First-principles data

amorphous InGaZnO4 of low density (5.53 g/cm³), O atom (bonded to 1 In, 1 Ga and 1 Zn; 3.87 Å from the defect) at interstitial H (charge -1; as H on metal; nearest metals In at 1.7 Å, Ga at 2.9 Å, In at 2.9 Å, Ga at 3.4 Å and Ga at 3.5 Å)
functional: DFT (r2SCAN)
remark: such values missed their lab check; a learned potential made the glass; usually not the lowest form at this charge; includes a lasting rearrangement of the glass
NQCC C_Q for ¹⁷O: 4.12 MHz
EFG tensor asymmetry: 0.69